DFT results

Task: estimate the HSE06 ΔSCF on r2SCAN geometries result for an O atom (neighbours Ga at 1.85 Å (which has 4 O), Ga at 1.90 Å (4 O), In at 2.16 Å (6 O)) in amorphous InGaZnO4 of low density (5.53 g/cm³) (defect-free, quenched sample 2) (remark: not checked against measurements; a learned potential made the glass).
Answer: O 1s core-level shift (CLS) from the mean O binding energy in the pristine film 0.47 eV